Simulation summary

germanium (100)-(2×1) surface with one SH group and one hydrogen atom per dimer and the groups lined up on one side of the row, band of the rock of CH3 bonded to Si (mixed with the antisymmetric Si-C stretch of CH3 bonded to Si; bend of SH bonded to Ge; the 2nd highest in wavenumber of 3 such; 2 modes per cell) at the reacting site after the step S-H* + SiMe3(NMe2) → S-SiMe3* + HNMe2, cell area 1.3 nm² by r2SCAN+rVV10 (remark: the product may have lower forms) -> intensity-weighted mean harmonic frequency 757 cm⁻¹, harmonic frequency ω of the deuterated analog (D for H) 591 cm⁻¹
a bilayer of ZrSSe (Se-Zr-S from the bottom) on HfSe2 in AbC CaB stacking, sites lettered from the bottom, anions in capitals, strained to a common lattice by HSE06-D3(BJ) on r2SCAN+rVV10 geometries (remark: not checked against measurements; sensitive to the layer spacing, which this method didn't relax) -> total energy relative to the AbC AbC-stacked bilayer 137.99 meV per unit cell
bare rutile SnO2(110), ordered monolayer of the thiol C7H8S (R-SH → RS* + H*, R = benzyl, H* on a surface anion) by rev-vdW-DF2 (remark: not checked against measurements; sensitive to the slab's thickness; a small difference, which magnifies errors) -> energy change per molecule added on taking the packing density from 2.33 to 3.11 per nm² (negative if energy is released) -1.8 eV, energy change per molecule added on taking the packing density from 3.11 to 4.66 per nm² (negative if energy is released) -0.6 eV
low (α) cristobalite SiO₂(101) with 4.9 Si-H per nm², O atom (in C2H5O2; bonded to H and C; donating an H bond to O) of reacted acetic acid (turned into C2H5O2 (with H from the slab, on Si)), θ = 0.61 nm⁻² by r2SCAN ΔSCF on r2SCAN+rVV10 geometries (remark: not checked against measurements; other products may be lower) -> change in oxygen 1s binding energy from that of oxygen bonded to hydrogen and carbon in AcOH vapor -1.75 eV, initial-state O 1s core-level shift vs. O bonded to H and C in gas-phase AcOH -0.78 eV, final-state term of the O 1s core-level binding energy shift relative to the free AcOH molecule, O bonded to H and C -0.97 eV
amorphous In-Ga oxide (In:Ga = 2:1), O atom (bonded to 2 In and 1 Ga; 3.17 Å from the defect) at interstitial H (charge +1; as a hydroxyl; nearest metals In at 2.6 Å, In at 2.6 Å, In at 2.8 Å, Ga at 2.8 Å and Ga at 3.0 Å) by r2SCAN (remark: not checked against measurements; a learned potential made the glass; without the cell's charged background, about 0.2 eV higher per unit of positive charge; with the core hole its sign may differ) -> initial-state O 1s core-level binding energy shift relative to the O average in the defect-free film 0.17 eV, O 1s BE shift (initial state only, same atom, defective minus pristine) -0.03 eV
CHNC(a) → CH(a) + CN(a), CoSi₂(110), Co/Si termination by optB88-vdW//rev-vdW-DF2 (remark: the same calculation in rev-vdW-DF2 missed its lab check) -> transition-state energy relative to the adsorbed reactant 1.08 eV
solid Cr(C7H8)(C7H5N) (C7H8 has SMILES Cc1ccccc1, C7H5N has SMILES N#Cc1ccccc1), molecular crystal, space group Pbca, 8 formula units per primitive cell by PBE0-D4//rev-vdW-DF2 (remark: the same calculation in rev-vdW-DF2 missed its lab check on differences between like compounds; melting and decomposition are ignored; this method overstates metal-organics' vapor pressures, on average over tenfold) -> vapour pressure at 25 °C expressed as log₁₀(p/Pa) -1.0, vapour pressure at 75 °C expressed as log₁₀(p/Pa) 1.4, vapour pressure at 125 °C expressed as log₁₀(p/Pa) 3.2, vapour pressure at 175 °C expressed as log₁₀(p/Pa) 4.6, temperature giving 1 Torr saturation vapor pressure over the solid 367 K
the reaction Al(C2H5)2(hfac)* → Al(C2H5)(hfac)* + C2H5* on Al/Cu-terminated θ-CuAl2(101), hfac: hexafluoroacetylacetonate by RPBE//rev-vdW-DF2 (remark: an earlier saddle may be higher; further bonds break past the saddle; the reactant is unbound in this method, so this means little) -> transition-state energy relative to the adsorbed reactant 0.23 eV
polar orthorhombic (Pca21) HfO₂ with N on 3.12% of the anion sites and compensating vacancies on 1.56% of the O sites, Hf₃₂O₆₁N₂ cell, energetically most favorable orientation of this phase when held to the polar phase's (111) plane at 0% equibiaxial strain by PBEsol (remark: not checked against measurements) -> minimum pseudocubic lattice parameter 5.019 angstrom, intermediate axis length of the pseudocubic unit cell 5.058 angstrom, longest pseudocubic axis 5.235 angstrom
zinc-blende CdTe, C replacing Cd (CCd) by DD-RSH-CAM (remark: spin-orbit coupling matters here, and is left out) -> ε(+2/+1) − Ev 0.55 eV, Ec − ε(+2/+1) 1.41 eV, ε(+1/0) − Ev 0.79 eV, Ec − ε(+1/0) 1.17 eV
a-Si₃N₄ surface model with NH₂ and NH terminations (areal densities of 4.3 and 4.3 nm⁻², respectively), band of the Hf-Cl stretch of Cl bonded to Hf (mixed with the Hf-N stretch of NH2 bonded to Hf and Si; one mode per cell) at the reacting site after the step N-H* + HfCl4 → N-HfCl3* + HCl, cell area 1.2 nm² by r2SCAN+rVV10 (remark: not checked against measurements; one small patch, and a learned potential made the glass; the product may have lower forms; less sure, as it couples to atoms that were held) -> surface-normal component of the infrared intensity per cell 23 km/mol
baddeleyite (ZrO₂), complex formed by La replacing Zr and Ta replacing Zr (LaZr–TaZr), q = 0 by r2SCAN (remark: such values missed their lab check) -> initial-state O 1s BE shift vs. pristine bulk (one atom, 3.1 Å from defect center) -0.05 eV, initial-state O 1s BE shift vs. pristine bulk (one atom, 3.3 Å from defect center) -0.20 eV, initial-state O 1s BE shift vs. pristine bulk (one atom, 3.4 Å from defect center) 0.26 eV, initial-state O 1s BE shift vs. pristine bulk (one atom, 3.6 Å from defect center) -0.20 eV, initial-state O 1s BE shift vs. pristine bulk (one atom, 3.8 Å from defect center) 0.30 eV, initial-state O 1s BE shift vs. pristine bulk (one atom, 4.1 Å from defect center) -0.26 eV
gaseous MoF4Cl, name: chlorotetrafluoromolybdenum by binary-encounter-Bethe (BEB) theory on G0W0 levels//ωB97X-D3(BJ) (remark: not checked against measurements) -> maximum total EI cross section 11.8 Å², energy of the electron-impact ionisation cross-section maximum 102 eV
gas-phase ligand exchange between MoF₅ and SiH(CH₃)₃ to form MoHF₄ and SiF(CH₃)₃ by transition-state theory with Eckart tunneling on ωB97M-V//ωB97X-D3(BJ) (ωB97X-V for some structures) (remark: not checked against measurements) -> log10 of the high-pressure-limit rate constant (cm³ molecule⁻¹ s⁻¹) at 100 °C -16.8, log10 of the high-pressure-limit rate constant (cm³ molecule⁻¹ s⁻¹) at 200 °C -16.5, log10 of the high-pressure-limit rate constant (cm³ molecule⁻¹ s⁻¹) at 300 °C -16.2, log10 of the high-pressure-limit rate constant (cm³ molecule⁻¹ s⁻¹) at 400 °C -16.0
non-crystalline In–Ga–Zn oxide with [In]:[Ga]:[Zn] = 2:1:1, In atom (neighbours O at 2.07, 2.09, 2.15, 2.17 and 2.24 Å; nearest metal Ga at 3.14 Å; 3.64 Å from the defect) at an O vacancy (charge +2; the missing O was bonded to 2 Ga and 1 Zn; nearest metals Ga at 1.8 Å, Zn at 1.9 Å, Ga at 2.7 Å, Ga at 2.7 Å and Ga at 3.4 Å) by r2SCAN ΔSCF (remark: not checked against measurements; a learned potential made the glass; without the cell's charged background, about 0.2 eV higher per unit of positive charge) -> In 3d XPS binding energy shift vs. the mean over In atoms in the defect-free film 0.15 eV
wurtzite AlN, complex formed by B replacing Al and Be replacing Al (BAl–BeAl), charge 0, spin 1/2, about C1 symmetry, nucleus: N with 4 Al at 1.87 to 1.90 Å, 2.93 Å from the atom with the most spin by r2SCAN on HSE06 geometries -> ¹⁴N quadrupole coupling constant e²qQ/h -0.11 MHz, site spin magnetisation (Voronoi-cell integration) 0.026 electrons
gaseous GeCl3(acac), name: (acetylacetonato)trichlorogermane by binary-encounter-Bethe (BEB) theory on G0W0 levels//ωB97X-D3(BJ) (remark: this method missed its lab check) -> maximum total EI cross section 28.3 Å²
GaAs(110) surface without adsorbates, reaction AsH3(g) → AsH2* + H* (dissociative adsorption; AsH2 goes to the Al atom and H to the As atom) at two bonded surface atoms (bare Al and bare As), 1.35 nm² surface cell by r2SCAN+rVV10 (remark: this method missed its lab check on barriers; a higher saddle may lie on the way) -> activation barrier relative to the adsorbed state 1.09 eV, ETS relative to separated reactants 0.28 eV, activation energy for the back reaction 0.61 eV
atomic Si adsorbed on Co/Si-terminated CoSi(100) precovered with 6.8 N per nm², surface cell area 1.17 nm² by rev-vdW-DF2 (remark: the surface itself rearranges; the layer rearranges into a lower form than its reference; the layer has a lower arrangement that the search missed; may include a further rebuilding of the surface) -> closest Si(ads)–Co(surf) contact 2.21 angstrom, minimum Si(ads)-Si(surf) bond distance 2.43 angstrom
cubic Si (space group No. 227), substitutional Tl on the Si site at a perfect screw dislocation, Burgers vector 1/2⟨110⟩, line along ⟨110⟩, core structure: glide set, reconstructed with a double period, one defect per 15.4 Å of line by r2SCAN (remark: this method missed its lab check) -> dislocation binding energy of the defect with charge -1, positive if attractive 0.58 eV, dislocation binding energy of the defect with charge 0, positive if attractive 0.83 eV
Ga-Zn-O in the amorphous phase (Ga:Zn at. ratio 1:2), O atom (bonded to 2 Ga and 1 Zn; 2.87 Å from the defect) at an O vacancy holding one H (charge -1; as H on metal; the missing O was bonded to 1 Ga and 2 Zn; nearest metals Zn at 1.5 Å, Ga at 1.6 Å, Zn at 1.9 Å, Ga at 3.2 Å and Zn at 3.2 Å) by LAK on r2SCAN geometries (remark: such values missed their lab check; a learned potential made the glass; metals trap two of the electrons, and in HSE06 such forms are almost never as stable as charge +1) -> C_Q (e²qQ/h) of ¹⁷O 3.75 MHz
CH₂CF₂(a) → CHCF₂(a) + H(a) on the Ir(100) facet by RPBE//rev-vdW-DF2 (remark: not checked against measurements) -> reaction energy E_rxn, non-interacting separate adsorbates -0.06 eV
3C-SiC (space group F-43m), Be on C's site, charge +4, Be relaxed off the site, like an interstitial beside a vacancy by r2SCAN + T-matrix (remark: not checked against measurements; the defect's scattering is probably a little low; a charged defect's resonance can depend on the cell's size) -> lowest phonon resonance frequency (sharp or broad resonance) in the scattering phase shifts 6.3 THz
InGaZnO4 (space group P2/m), Si on Ga's site next to Zn on Ga's site, with its cations ordered, net spin 1 μB at charge +1 and 0 μB at charge 0 by r2SCAN (remark: one charge would lose its carrier to a band; this method missed its lab check) -> ε(+1/0) − Ev -0.07 eV, Ec − ε(+1/0) 1.86 eV
OH-terminated m-HfO₂(1̄11) (terminal OH: 2.3 nm⁻², bridging OH: 2.3 nm⁻²), N atom (in C12H30N4W; bonded to 2 C and W, and to Hf of the surface; N-C 1.47 to 1.48 Å, N-W 2.17 Å, N-surface Hf 2.47 Å) of reacted W(NtBu)2(NMe2)2 (turned into C12H31N4OW (with OH from the slab, on Hf and O)), θ = 0.57 nm⁻² by r2SCAN on r2SCAN+rVV10 geometries (remark: other products may be lower) -> ground-state partial charge on N from Bader analysis -1.26 e, Bader atomic charge q(N) in the core-hole final state, hole charge counted -1.19 e, Bader electrons gained by the adsorbate upon core-hole creation (overestimates the charge transfer) 0.20
C_O with added H near the a-Al₂O₃/a-InGa₃Zn₂O₈ interface, distance from interface 1 into the amorphous InGa₃Zn₂O₈: 1.8 Å by r2SCAN (remark: one site in one model; one charge is only metastable; the glass itself may hold the carrier; the passivant doesn't stay bonded at the defect; includes a wider rearrangement of the stack; an unsure charge correction; the same calculation in HSE06 missed its lab check) -> Et − Ev (+7/+5), a-InGa₃Zn₂O₈ 2.56 eV, Et − Ev (+7/-1), a-InGa₃Zn₂O₈ 2.12 eV
N_2O≡Si dangling bond near the Si(001)/Si₄O₅N₂ interface, 1.9 Å into the amorphous Si4O5N2 from interface 1, total charge 0, reaction: Si-H + H2S → Si-SH + H2 by HISS (remark: one path at one site in one model; an end point may not be fully relaxed; not checked against measurements) -> energy of the reaction's starting structure, taking the isolated uncharged passivated site plus H₂S in vacuum as zero 0.10 eV, transition-state energy relative to the isolated neutral passivated site and gas-phase H₂S 2.62 eV
an O vacancy near the interface of HfO2 on In-terminated InP(001), 0.3 Å into the amorphous HfO2 from interface 1, the upper cation-terminated (001) face of InP against HfO2, at a site bonded to 1 Hf + 2 In by HSE06 (remark: one site in one model; a metastable level; includes a wider rearrangement of the stack; this method missed its lab check) -> Et − Ev (+1/0), InP 0.85 eV, EC − Et (+1/0, InP) 0.47 eV, Et − Ev (+1/0), a-HfO₂ 2.61 eV, Ec − E(+1/0), amorphous HfO₂ 2.94 eV
gaseous La(OEt)3, name: triethoxolanthanum by ωB97M-V without VV10//ωB97X-D3(BJ) (remark: not checked against measurements) -> static electronic polarizability (αxx + αyy + αzz)/3 20.1 Å3
the gas-phase dissociative ionization e⁻ + SbMe2Ph → SbMePh⁺ + CH3 + 2 e⁻ by B2GP-PLYP-D3(BJ)//ωB97X-D3(BJ) (remark: not checked against measurements) -> thermochemical threshold Eth(0 K) 9.39 eV
product complex of the gas-phase abstraction Cu(iPr-amd) + NH2 → Cu(CH3CH(CH3)NC(CH3)NC(CH3)CH3) + NH3, doublet; iPr-amd: N,N'-diisopropylacetamidinate by ωB97M-V//ωB97X-D3(BJ) (remark: not checked against measurements) -> enthalpy minus the summed enthalpies of the isolated reactants, all at 298 K -213.0 kJ/mol
O vacancy near the interface of a-Al₂O₃ on ML WSe₂, distance to interface 2 = 4.9 Å, in a-Al₂O₃, Al coordination number 3 by HISS (remark: one site in one model; shallow levels aren't counted; a lower structure may be missing) -> energetically favored charge state with EF at the top of the valence band of monolayer WSe₂ 2 e, equilibrium charge state (EF at the 1L-WSe₂ CBM) 0.00 e